| Crystal | Symmetry | Case | Theory | Remark | Result |
|---|---|---|---|---|---|
| cadmium telluride | F$\bar{4}$3m, cubic | interstitial Ag at the Te core of the Frank partial of interstitial type, partial with b = 1/3⟨111⟩ bounding a (111) stacking fault, ξ ∥ ⟨110⟩, lowest-energy core of those found, 1 defect per 18.5 Å of line length | r2SCAN | - | shortest interatomic distance from Ag in the bulk crystal (charge state +1) 2.89 Å; Löwdin charge of Ag in the bulk, charge state +1 0.49 e |
| single Ag impurity atom in a bond-switched amorphous SiO$_{2}$ network at ordinary density | - | charge state q = +1, lowest-energy site per supercell, averaged over supercells | r2SCAN | this method missed its lab check; the glass is a bond-switching model | d$_{NN}$ of Ag 2.40 Å |
| zirconium | P6$_{3}$/mmc, hexagonal | Ag_Zr at an edge ⟨a⟩ dislocation with a prismatic glide plane, b = 1/3⟨11-20⟩, line direction [0001], slip plane (1$\bar{1}$00), one defect per 10.2 Å of dislocation line | PBEsol | - | shortest interatomic distance to Ag at the core 2.81 Å; Loewdin partial charge of the silver atom at the dislocation core 0.54 e; distance of the lowest-energy site from the dislocation core centre 1.7 Å; excess Voronoi volume of the lowest-energy site, evaluated in the undecorated dislocation core -4.2 % |